DFT results

We ran DFT-r2SCAN on Ba5Pb4SbO15 (space group C2/m) and found that its nearest neighbours (Sb–O) is 1.98 Å, its nearest neighbours (Pb–O) is 2.12 Å and its nearest neighbours (Ba–O) is 2.70 Å.
We ran r2SCAN with HSE06 band edges on a Si-on-Al substitution (Si_Al) in Sr6Sc2Al4O15 (space group C2) (Wyckoff 4c, x = 0.02, y = 0.5, z = 0.23, in the chemical potential limit that most favors the defect) and found that its formation energy with Fermi level in mid gap is -0.97 eV.